Q: What does rev-vdW-DF2 give for W on Hf's site beside a vacancy of S in free-standing monolayer 1T-HfS2 (remark: depends on the cell's size; not checked against measurements)?
A: The E<sub>bind</sub> (neutral pair from neutral constituents, positive = bound) is 0.62 eV.